Formula	Space group	System	Theory	Result
orthorhombic Br3CaIn	Cmcm	-	r2SCAN+rVV10	rms atomic displacement of calcium per Cartesian direction at 0 K 0.056 Å; rms atomic displacement of indium per Cartesian direction at 0 K 0.063 Å; rms atomic displacement of bromine per Cartesian direction at 0 K 0.056 Å
monoclinic ordered AuTe0.5S0.5	Cm	-	HSE06 + spin-orbit coupling	S_undoped(300 K) -20 μV K⁻¹; S_undoped(600 K) -27 μV K⁻¹; S_undoped(900 K) -31 μV K⁻¹
VRhAs	Pnma	at 600 K	r²SCAN	3rd-order/2nd-order force ratio in percent for thermal displacements with classical statistics 25; 4ph percentage of the scattering rate of heat-carrying modes 7; wave-like tunneling share of κ_L in percent 5
rhombohedral Ba3S6ScY	R-3c	CB electrons	r2SCAN + spin-orbit coupling	thermoelectric power at 900 K and a carrier density of 1e+18 cm⁻³ -722 μV K⁻¹; thermoelectric power at 900 K and a carrier density of 1e+19 cm⁻³ -524 μV K⁻¹; thermoelectric power at 900 K and a carrier density of 1e+20 cm⁻³ -324 μV K⁻¹; thermoelectric power at 900 K and a carrier density of 1e+21 cm⁻³ -112 μV K⁻¹